Calculated properties

| Formula | Symmetry | Case | Theory | Remark | Result | expt. |
|---|---|---|---|---|---|---|
| rhombohedral C4 Nb2 Sc3 | R3̄m, no. 166 | - | r2SCAN meta-GGA | - | G 102 GPa; modulus of elasticity 253 GPa | - |
| hexagonal Ca1 Os6 Ru45 W4 | P6̄m2, no. 187 | - | r2SCAN meta-GGA | - | cell volume per atom 13.8 Å3/atom | - |
| CuZn2InS4 | I-4 | - | r2SCAN meta-GGA | - | ρ 4.46 g/cc; decomposition energy ΔE_d (compound minus competing phases) 4 meV/atom; cohesive energy per atom 3.43 eV per atom | - |
| Nb10Ge7 | P-31m | - | r2SCAN meta-GGA | - | cell volume per atom 16.7 Å3/atom | - |
| monoclinic Cs2 Cu2 Ge1 O6 Ti1 | P2₁/m, no. 11 | - | r2SCAN meta-GGA | - | G 15 GPa; modulus of elasticity 39 GPa | - |
| orthorhombic Ni1 Pt1 V1(010) surface | Ama2, no. 40 | - | r2SCAN meta-GGA | - | specific surface energy 2.11 J m⁻² | - |
| orthorhombic I1 N12 Ni11 Zr36 | Pmm2, no. 25 | - | r2SCAN meta-GGA | - | formation energy -1.02 eV per atom | - |
| wurtzite CuCl(101̄0) surface | - | - | r²SCAN+rVV10 | a learned potential puts a cut that couldn't be used 0.13 J/m² lower | electron affinity E_ea calculated with a semilocal XC functional 4.35 eV; ionization energy (IE) calculated with a semilocal XC functional 5.36 eV | - |
| trigonal O4 Sr3 Tl2 | P3̄m1, no. 164 | - | r²SCAN+rVV10 | - | cell volume per atom 18.9 Å3/atom | - |
| Cs4TiO4 | P42/nmc | - | r2SCAN meta-GGA | - | cell volume per atom 24.2 Å3/atom | - |
| NbRuB2 | Pnma | - | r2SCAN meta-GGA | - | bulk modulus K 276 GPa | - |
| orthorhombic Cu2 La4 Te3(011) surface | Cmc2₁, no. 36 | - | r2SCAN meta-GGA | - | specific surface energy 0.81 J m⁻² | - |
| rhombohedral Na1 O3 Pa1 | R3c, no. 161 | - | r2SCAN meta-GGA | - | formation energy -3.31 eV per atom | - |
| monoclinic Na1 O4 Sb1 Sr1 | P2₁/c, no. 14 | - | r2SCAN meta-GGA | - | formation energy -2.20 eV per atom | - |
| tetragonal N4 Sc1 V1 Zr2 | I4/mmm, no. 139 | - | r2SCAN meta-GGA | - | maximum on-site magnetic moment 1.81 Bohr magnetons; volume magnetization μ_0M 0.00 T; absolute DOS spin polarization at E_F 0.00 %; energy by which FM order is favored over the best competing order -70 meV per magnetic atom | - |
| β-Ta | P42/mnm | (301) surface | r2SCAN meta-GGA | - | work function Φ 3.86 eV | Ta (Im-3m): work function = 4.19 eV (thermionic emitter) |
| Hf17Ge18 | P21 | (001) surface | the study of adsorption in HSE06+D4 (starting from r²SCAN's structures) | - | H* adsorption energy ΔE_ads (hybrid DFT, HSE06+D4) -0.56 eV; N* adsorption energy ΔE_ads (hybrid DFT, HSE06+D4) -1.24 eV; HSE06-D4 adsorption energy of H relative to that of N 0.68 eV | - |
| orthorhombic Cu3 Mn1 Rb6 S8 Se4 Ta2(011) surface | Fddd, no. 70 | - | r2SCAN meta-GGA | - | specific surface energy 0.17 J m⁻² | - |
| orthorhombic GeSe | - | - | r²SCAN+D4 | - | calculated bandgap 1.08 eV | band gap = 1.08 eV (indirect) |
| SnMo3O8 | P3m1 | - | HSE06 hybrid DFT | - | net spin moment 0.00 μB per atom | - |
| trigonal Cu1 Pd2 Pt2 | P3̄m1, no. 164 | - | r2SCAN meta-GGA | - | ρ 15.27 g/cc; decomposition energy ΔE_d (compound minus competing phases) 73 meV/atom; cohesive energy per atom 4.72 eV per atom; DOS at E_F 1.25 per eV per atom | - |
| Al28SnC20 | R-3 | - | r2SCAN meta-GGA | - | net spin moment 0.00 μB per atom | - |
| monoclinic La9 O20 | C2/m, no. 12 | - | r2SCAN meta-GGA | - | Wulff area fraction of the main facet family 94 % | - |
| orthorhombic Ag1 O3 Sb1 | Pmma, no. 51 | - | r²SCAN, harmonic | - | lowest Γ-point optical phonon frequency (r2SCAN, negative if imaginary) 33 cm-1; highest Γ-point phonon frequency without LO-TO splitting (r2SCAN) 739 cm-1; minimum r2SCAN phonon frequency at cell-doubling zone-boundary points (negative if imaginary) 29 cm-1; frequency of the leading phonon instability in r²SCAN (negative, 0 if no mode is unstable) 0 cm-1; max. phonon freq. (r2SCAN) 763 cm-1; average phonon frequency ⟨ω⟩ calculated with r2SCAN 332 cm-1 | - |